{"compound": "amorphous InGaZnO4", "system": "Ga atom (bonded to 4 O; 2.98 Å from the defect) at an O vacancy holding two H (charge +2; as one H on metal and a hydroxyl; the missing O was bonded to 2 Ga and 1 Zn; nearest metals Ga at 1.8 Å, Ga at 1.9 Å, Zn at 2.5 Å, Zn at 3.9 Å and Ga at 3.9 Å)", "method": "LAK on r²SCAN geometries", "remark": "such values missed their lab check; a learned potential made the glass", "nuclear quadrupole coupling constant C_Q of ⁷¹Ga [MHz]": -19.3}
{"compound": "a-In–Ga–Zn–O with cation ratio In:Ga:Zn = 2:2:1", "system": "Ga atom (bonded to 4 O; 3.85 Å from the defect) at interstitial H (charge -1; as H on metal; nearest metals In at 1.7 Å, Ga at 2.5 Å, Ga at 2.6 Å, Ga at 3.3 Å and Ga at 3.3 Å)", "method": "LAK on r²SCAN geometries", "remark": "such values missed their lab check; a learned potential made the glass; the structure isn't a minimum in HSE06; usually not the lowest form at this charge", "nuclear quadrupole coupling constant C_Q of ⁷¹Ga [MHz]": 17.1}
{"compound": "a-In–Ga–Zn–O with cation ratio In:Ga:Zn = 1:3:6", "system": "Ga atom (bonded to 4 O; 3.99 Å from the defect) at interstitial H (charge +1; as a hydroxyl; nearest metals Zn at 2.4 Å, Ga at 2.4 Å, Ga at 2.5 Å, Ga at 2.5 Å and Zn at 2.6 Å)", "method": "DFT (r2SCAN)", "remark": "such values missed their lab check; a learned potential made the glass; includes a lasting rearrangement of the glass", "nuclear quadrupole coupling constant C_Q of ⁷¹Ga [MHz]": 15.9, "quadrupolar asymmetry parameter η_Q": 0.18}
{"compound": "amorphous Ga-Zn mixed oxide with a molar Ga-to-Zn ratio of 5:1", "system": "Ga atom (bonded to 5 O; 3.53 Å from the defect) at an O vacancy (charge 0; the missing O was bonded to 3 Ga; nearest metals Ga at 1.5 Å, Ga at 1.9 Å, Ga at 2.5 Å, Ga at 3.1 Å and Ga at 3.5 Å)", "method": "DFT (r2SCAN)", "remark": "such values missed their lab check; a learned potential made the glass; the sign means little, as η is near 1", "nuclear quadrupole coupling constant C_Q of ⁷¹Ga [MHz]": 9.1, "quadrupolar asymmetry parameter η_Q": 0.94}
{"compound": "amorphous In-Ga-Zn oxide (In:Ga:Zn = 1:4:1)", "system": "Ga atom (bonded to 5 O at 1.87 to 2.11 Å), defect-free, quenched sample 2", "method": "LAK on r²SCAN geometries", "remark": "such values missed their lab check; a learned potential made the glass", "nuclear quadrupole coupling constant C_Q of ⁷¹Ga [MHz]": -14.5}
{"compound": "a-In–Ga–Zn–O with cation ratio In:Ga:Zn = 1:3:2", "system": "Ga atom (bonded to 4 O; 3.69 Å from the defect) at an O vacancy holding two H (charge +2; as one H on metal and a hydroxyl; the missing O was bonded to 2 In, 1 Ga and 1 Zn; nearest metals Ga at 1.7 Å, In at 2.2 Å, Zn at 2.6 Å, In at 2.7 Å and Ga at 3.7 Å)", "method": "HSE06 on r²SCAN geometries", "remark": "such values missed their lab check; a learned potential made the glass", "nuclear quadrupole coupling constant C_Q of ⁷¹Ga [MHz]": -19.4}
{"compound": "amorphous In-Ga oxide (In:Ga = 1:5)", "system": "Ga atom (bonded to 4 O; 3.59 Å from the defect) at an O vacancy holding two H (charge 0; as two H on metals; the missing O was bonded to 3 Ga; nearest metals Ga at 2.0 Å, Ga at 2.0 Å, Ga at 2.5 Å, Ga at 3.2 Å and Ga at 3.6 Å)", "method": "HSE06 on r²SCAN geometries", "remark": "such values missed their lab check; a learned potential made the glass", "nuclear quadrupole coupling constant C_Q of ⁷¹Ga [MHz]": 23.4}
{"compound": "a-Ga₂O₃", "system": "Ga atom (bonded to 5 O; 3.99 Å from the defect) at an O vacancy holding one H (charge -1; as H on metal; the missing O was bonded to 3 Ga; nearest metals Ga at 1.6 Å, Ga at 1.6 Å, Ga at 2.1 Å, Ga at 3.3 Å and Ga at 3.4 Å)", "method": "LAK on r²SCAN geometries", "remark": "such values missed their lab check; a learned potential made the glass; metals trap two of the electrons, and in HSE06 such forms are almost never as stable as charge +1", "nuclear quadrupole coupling constant C_Q of ⁷¹Ga [MHz]": 13.7}
{"compound": "amorphous In-Ga mixed oxide with a molar In-to-Ga ratio of 1:2", "system": "Ga atom (with a share of the trapped electrons; neighbours O at 1.87, 1.87 and 1.89 Å; nearest metal In at 2.49 Å; 1.61 Å from the defect) at an O vacancy (charge 0; the missing O was bonded to 1 In and 2 Ga; nearest metals Ga at 1.6 Å, Ga at 1.8 Å, In at 2.2 Å, Ga at 3.2 Å and Ga at 3.5 Å)", "method": "DFT (r2SCAN)", "remark": "such values missed their lab check; a learned potential made the glass; the sign means little, as η is near 1", "nuclear quadrupole coupling constant C_Q of ⁷¹Ga [MHz]": 16.4, "quadrupolar asymmetry parameter η_Q": 0.96}
{"compound": "amorphous In-Ga-Zn oxide (In:Ga:Zn = 4:2:3)", "system": "Ga atom (bonded to 4 O; 3.36 Å from the defect) at an O vacancy holding one H (charge -1; as H on metal; the missing O was bonded to 3 In; nearest metals In at 1.4 Å, In at 2.1 Å, In at 2.3 Å, Zn at 2.9 Å and Zn at 3.3 Å)", "method": "DFT (r2SCAN)", "remark": "such values missed their lab check; a learned potential made the glass; it may ionize in a larger cell; metals trap two of the electrons, and in HSE06 such forms are almost never as stable as charge +1", "nuclear quadrupole coupling constant C_Q of ⁷¹Ga [MHz]": 15.7, "quadrupolar asymmetry parameter η_Q": 0.20}
{"compound": "a-In–Ga–Zn–O with cation ratio In:Ga:Zn = 2:3:1", "system": "Ga atom (bonded to 5 O; 3.90 Å from the defect) at an O vacancy (charge +2; the missing O was bonded to 1 In and 2 Ga; nearest metals In at 2.2 Å, Ga at 2.2 Å, Ga at 2.3 Å, In at 3.4 Å and Zn at 3.4 Å)", "method": "HSE06 on r²SCAN geometries", "remark": "such values missed their lab check; a learned potential made the glass", "nuclear quadrupole coupling constant C_Q of ⁷¹Ga [MHz]": 20.3}
{"compound": "amorphous In-Ga-Zn oxide (In:Ga:Zn = 1:1:2)", "system": "Ga atom (bonded to 4 O; 3.83 Å from the defect) at interstitial H (charge -1; as a hydroxyl; nearest metals Ga at 2.4 Å, In at 2.7 Å, In at 2.8 Å, Zn at 3.0 Å and In at 3.0 Å)", "method": "LAK on r²SCAN geometries", "remark": "such values missed their lab check; a learned potential made the glass; it may ionize in a larger cell; metals trap two of the electrons, and in HSE06 such forms are almost never as stable as charge +1; includes a lasting rearrangement of the glass", "nuclear quadrupole coupling constant C_Q of ⁷¹Ga [MHz]": -10.7}
{"compound": "a-In–Ga–Zn–O with cation ratio In:Ga:Zn = 2:1:1", "system": "Ga atom (bonded to 4 O; 3.17 Å from the defect) at interstitial H (charge -1; as H on metal; nearest metals Ga at 1.8 Å, In at 2.0 Å, Zn at 2.5 Å, In at 3.1 Å and Ga at 3.2 Å)", "method": "DFT (r2SCAN)", "remark": "such values missed their lab check; a learned potential made the glass; usually not the lowest form at this charge", "nuclear quadrupole coupling constant C_Q of ⁷¹Ga [MHz]": 19.7, "quadrupolar asymmetry parameter η_Q": 0.41}
{"compound": "amorphous In-Ga mixed oxide with a molar In-to-Ga ratio of 2:1", "system": "Ga atom (bonded to 5 O; to 4 O without the defect; 3.11 Å from the defect) at an O vacancy (charge +2; the missing O was bonded to 1 In and 2 Ga; nearest metals Ga at 2.3 Å, Ga at 2.4 Å, In at 2.4 Å, Ga at 3.1 Å and Ga at 3.1 Å)", "method": "HSE06 on r²SCAN geometries", "remark": "such values missed their lab check; a learned potential made the glass; the structure isn't a minimum in HSE06; includes a lasting rearrangement of the glass", "nuclear quadrupole coupling constant C_Q of ⁷¹Ga [MHz]": 12.6}
{"compound": "amorphous Ga-Zn mixed oxide with a molar Ga-to-Zn ratio of 1:1", "system": "Ga atom (bonded to 4 O at 1.83 to 1.87 Å) (the lower in coupling of 2 such), pristine structure from quench run 2", "method": "HSE06 on r²SCAN geometries", "remark": "such values missed their lab check; a learned potential made the glass", "nuclear quadrupole coupling constant C_Q of ⁷¹Ga [MHz]": -14.2}
{"compound": "a-In–Ga–Zn–O with cation ratio In:Ga:Zn = 1:2:1", "system": "Ga atom (bonded to 5 O at 1.85 to 2.04 Å) (the lower in coupling of 2 such), pristine structure from quench run 2", "method": "HSE06 on r²SCAN geometries", "remark": "such values missed their lab check; a learned potential made the glass", "nuclear quadrupole coupling constant C_Q of ⁷¹Ga [MHz]": -5.0}